Calculated properties

Within WC, the (1 1 0) AlAs3In2 surface (space group C2221, orthorhombic) (16.9 Å thick) (remark: doubtful: it includes the strain energy of another functional's geometry) is found to have a specific surface energy of 0.83 J m⁻².
Within LDA, the (100) surface of InGaNSb (space group Pmn21) (11.5 Å film) (remark: doubtful: it includes the strain energy of another functional's geometry) is found to have a specific surface energy of 0.38 J m⁻².
the (10-10) Sb2Sc6W surface (space group P-62m, hexagonal) (13.1 Å thick) was studied in PBEsol, where its specific surface energy equals 1.11 J m⁻².
Within rev-vdW-DF2, the (1 0 1) AlW surface (space group P4/nmm, tetragonal) (11.3 Å thick) (remark: doubtful: it includes the strain energy of another functional's geometry) is found to have a specific surface energy of 2.97 J m⁻².
the (1 1 0) In4ScY3 surface (space group P4/mmm, tetragonal) (5.1 Å thick) was studied in AM05 (remark: doubtful: it includes the strain energy of another functional's geometry), where its specific surface energy equals 1.11 J m⁻².
Within PBEsol, the (0 0 1) Rh2Sn surface (space group Pnma, orthorhombic) (8.0 Å thick) is found to have a specific surface energy of 1.80 J m⁻².
Within r2SCAN, the (1 1 0) CoPt2 surface (space group I41/amd, tetragonal) (4.0 Å thick) is found to have a specific surface energy of 2.12 J m⁻².
Within LDA, the (0 1 0) AlBInP3 surface (space group Imm2, orthorhombic) (3.7 Å thick) (remark: doubtful: it includes the strain energy of another functional's geometry) is found to have a specific surface energy of 0.80 J m⁻².
Within PET-OMat-S (machine-learned potential), the (110) surface of Fe2PtPd (space group P4/mmm) (7.6 Å film) is found to have a specific surface energy of 2.02 J m⁻².
Within optB88-vdW, the (010) surface of NbV2C (space group Cmcm) (13.2 Å film) (remark: doubtful: it includes the strain energy of another functional's geometry) is found to have a specific surface energy of 2.97 J m⁻².
the (11-20) LaSiZn surface (space group P-6m2, hexagonal) (4.2 Å thick) was studied in HSE06 (remark: doubtful: it includes the strain energy of another functional's geometry), where its specific surface energy equals 1.25 J m⁻².
Within HSEsol, the (0 1 0) α-ruthenium tetraphosphide surface (space group P21/c, monoclinic) (9.3 Å thick) (remark: doubtful: it includes the strain energy of another functional's geometry) is found to have a specific surface energy of 2.18 J m⁻².
Within PBEsol, the (11-20) cesium strontium bromide surface (space group R3c, rhombohedral) (4.2 Å thick) is found to have a specific surface energy of 0.21 J m⁻².
the (1 1 1) Br6Cs2Mn surface (space group Fm-3m, cubic) (12.2 Å thick) was studied in MACE-MPA-0 (machine-learned potential), where its specific surface energy equals 0.07 J m⁻².
the (0 0 1) InZr2 surface (space group C2/m, monoclinic) (20.7 Å thick) was studied in PBEsol, where its specific surface energy equals 1.55 J m⁻².
Within BLYP+D3, the (1 0 0) BaOSb2Sr3 surface (space group I4mm, tetragonal) (7.4 Å thick) (remark: doubtful: it includes the strain energy of another functional's geometry) is found to have a specific surface energy of 0.99 J m⁻².
The (001) surface of InHBr (space group C2/m) (13.4 Å film) was studied in r2SCAN, where its specific surface energy equals 0.08 J m⁻².
the (11-20) AuBiCuIn surface (space group P3m1, trigonal) (6.5 Å thick) was studied in r2SCAN, where its specific surface energy equals 0.71 J m⁻².
the (1 1 0) CuLaRhY surface (space group F-43m, cubic) (9.9 Å thick) was studied in PET-OMAD-S (machine-learned potential), where its specific surface energy equals 0.78 J m⁻².
the (1 0 0) Hf2Si2W surface (space group P4/mbm, tetragonal) (6.6 Å thick) was studied in PBEsol, where its specific surface energy equals 2.83 J m⁻².
The (110) surface of Ca2PdIn (space group P4/mmm) (5.0 Å film) was studied in PET-OMat-S (machine-learned potential), where its specific surface energy equals 0.60 J m⁻².
Within vdW-DF-cx, the (1 0 0) CaScSe2 surface (space group P4/nmm, tetragonal) (6.0 Å thick) (remark: doubtful: it includes the strain energy of another functional's geometry) is found to have a specific surface energy of 1.08 J m⁻².
the (1 1 0) CoGeSn surface (space group F-43m, cubic) (14.5 Å thick) was studied in optB88-vdW (remark: doubtful: it includes the strain energy of another functional's geometry), where its specific surface energy equals 0.95 J m⁻².
Within r2SCAN, the (001) surface of Nb2Sn (space group I4/mmm) (4.5 Å film) is found to have a specific surface energy of 2.73 J m⁻².